vdW-DF3-opt1 gives SrNb2O6 [P-31m] (remark: doubtful) a me* of 1.56 m0.

DFT-r2SCAN gives ilmenite-type ZnSnO3 [R-3] (uniaxially strained by -2% along [0001]) a me* of 0.22 m0.

SCAN gives RaP2O6 [P-31m] a me* of 0.51 m0.

EV93 gives SrBi2SnO6 [R3] a me* of 1.20 m0.

DFT-PBEsol gives KHg2F5 [Immm] a me* of 0.42 m0.

r²SCAN+D3(BJ)-ATM predicts that C17H22B10 [P-1] (remark: doubtful) has a me* of 5.99 m0.

DFT-PBEsol predicts that BeZnTe2 [Pna21] (remark: doubtful) has a me* of 0.36 m0.

DFT-r2SCAN predicts that RbVBr6 [F-43m] (remark: doubtful) has a me* of 1.50 m0.

DFT-r2SCAN predicts that CdSiP2 [I-42d] (+1.5% biaxial strain in the (001) plane) has a me* of 0.35 m0.

r²SCAN+rVV10+SOC gives Pb4H8N2S2 [C2/c] (remark: doubtful) a me* of 0.65 m0.

DFT-r2SCAN predicts that Y3ScO6 [R3] (uniaxially strained by -0.8% along [0001]) has a me* of 0.74 m0.

DFT-r2SCAN gives CaNb2O6 [P4/mmm] (remark: doubtful) a me* of 0.43 m0.

TM predicts that As2SSe2 [R-3m] (uniaxially strained by +2.4% along [11-20]) has a me* of 0.15 m0.

DFT-r2SCAN predicts that KInBr3 [R3] (lattice parameters set to KInCl3 values) has a me* of 0.37 m0.

DFT-PBEsol predicts that In2Al4As5P [P3m1] has a me* of 0.11 m0.

DFT-r2SCAN predicts that SrTaBiO6 [P312] has a me* of 0.50 m0.

DFT-PBEsol gives Cu3BrI2 [Imm2] a me* of 0.14 m0.

DFT-r2SCAN predicts that chalcopyrite CuBSe2 [I-42d] (at 3 GPa) has a me* of 0.42 m0.

DFT (LDA) predicts that BaLiBi [P63/mmc] (sheared by +3.6% between the [0001] and [1-100] axes) has a me* of 0.07 m0.

N12 gives In3Al2P3As2 [R3m] (-1.2% biaxial strain parallel to (0001)) a me* of 0.08 m0.

DFT-r2SCAN predicts that kyanite (Al2SiO5) [P-1] ((001)-plane biaxial strain: +2%, cell clamped out of plane) (remark: doubtful: a label or description may not fit the structure that was computed) has a me* of 0.41 m0.

TASK predicts that InAl3SbAs3 [P3m1] has a me* of 0.15 m0.

rVV10 gives CrTeBr [R3m] a me* of 0.74 m0.

DFT-PBEsol predicts that brannerite-type ZnV2O6 (uniaxially strained by -1% along [001]) (remark: doubtful) has a me* of 1.60 m0.

r²SCAN+D3(BJ) gives C8H26Al2N4 [P-1] (+2% biaxial strain parallel to (001)) a me* of 1.20 m0.

r²SCAN+rVV10 gives Ca6W2N6O [R-3] a me* of 1.70 m0.

DFT (LDA) predicts that In3GaSe3S [Cm] (-1% biaxial strain parallel to (100)) has a me* of 0.12 m0.

HSE12s gives TlSnSbBr6 [P312] a me* of 0.47 m0.

DFT-r2SCAN predicts that CTe2 [P42/mnm] (at 0.5 GPa) has a me* of 0.57 m0.

DFT-PBEsol predicts that HfTiSi4C6 [Cm] has a me* of 0.35 m0.

EV93 predicts that CaSiBr6 [R-3] has a me* of 2.50 m0.

HSE06+D3 predicts that C4H8N2O2Te [P-1] (remark: doubtful) has a me* of 3.17 m0.